First-principles data

crystal	symmetry	method	average volume per atom [Å^3/atom]
HfClF3	#69	r2SCAN+rVV10	18.0
HfMgF6	#149	PBE0	13.5
Cs2Te	#62	r2SCAN	53.2
Ta3Ba2KO10	#38	r2SCAN	14.5